{"formula": "SiH2Cl on Ni/Si-terminated NiSi(111) with 6.9 preadsorbed Cl atoms/nm²", "case": "1.16 nm² cell", "xc": "r2SCAN+rVV10//rev-vdW-DF2", "remark": "the same calculation in rev-vdW-DF2 missed its lab check on clean surfaces", "formation energy (against SiH4(g), HCl(g) and H2(g)) [eV]": -1.34, "change in adsorption energy from the clean surface (positive if weaker) [eV]": 0.54}
{"formula": "Ru(CH3)Cl(CO)3 adsorbate on the Al/Ru-terminated RuAl(110) facet", "xc": "optB88-vdW//rev-vdW-DF2", "remark": "the same calculation in rev-vdW-DF2 missed its lab check", "formation energy (against Ru(s), CH4(g), H2O(g), HCl(g) and H2(g)) [eV]": 2.04}
{"formula": "O vacancy near the interface of monoclinic ZrO2(001) on amorphous SiO2", "case": "2.6 Å into the monoclinic ZrO2 from interface 2, at a site bonded to 4 Zr, Fermi level at the VBM of monoclinic ZrO2, against O2 molecules", "xc": "r²SCAN", "remark": "one site in one model; not checked against measurements", "formation energy (charge +2) [eV]": 0.07, "formation energy (charge +1) [eV]": 3.11, "formation energy (charge 0) [eV]": 6.37}
{"formula": "Al(CH3CH(CH2)CH3)(dmap) adsorbed on Al/Cu-terminated θ-CuAl2(101)", "case": "dmap: 1-dimethylamino-2-propoxide", "xc": "optB88-vdW//rev-vdW-DF2", "remark": "the same calculation in rev-vdW-DF2 missed its lab check", "formation energy (against Al(s), CH4(g), H2O(g), NH3(g) and H2(g)) [eV]": 3.56}
{"formula": "CNH2 adsorbed on Al-terminated Ni2Al3(10-11)", "xc": "RPBE//rev-vdW-DF2", "remark": "the same calculation in rev-vdW-DF2 missed its lab check", "formation energy (against CH4(g), NH3(g) and H2(g)) [eV]": 1.65}
{"formula": "CH2CH2I adsorbed on CH2CHCH2-precovered Rh(111) with 3.0 CH2CHCH2 per nm²", "case": "1.01 nm² cell", "xc": "r2SCAN+rVV10//rev-vdW-DF2", "remark": "the same calculation in rev-vdW-DF2 missed its lab check on clean surfaces; the layer rearranges into a higher form than its reference, and a lower one may exist; an adsorbed state may be short-lived; the slab's lower magnetic state isn't used", "formation energy (against CH4(g), HI(g) and H2(g)) [eV]": 1.00}
{"formula": "AlI2 on Al-terminated NiAl(100)", "xc": "rev-vdW-DF2", "remark": "this method missed its lab check; an adsorbate has partly split; some starts fell apart, so it may be short-lived", "formation energy (against Al(s), HI(g) and H2(g)) [eV]": -3.94}
{"formula": "interstitial O in amorphous In-Ga-Zn-O with an In:Ga:Zn atomic ratio of 4:1:1", "case": "at a site where it rests at charge 0 as a peroxide ion, with O bonded to Ga at 2.00 Å, In at 2.26 Å, Zn at 2.30 Å, and O bonded to Zn at 1.99 Å, Ga at 2.03 Å, In at 2.28 Å, Fermi level at the conduction band minimum, against ½O2", "xc": "HSE", "remark": "a learned potential made the glass; not checked against measurements, and a related check on crystals missed; a single hole may be bound too weakly; one site in one model; includes a lasting rearrangement of the glass", "formation energy (charge -1) [eV]": 0.08}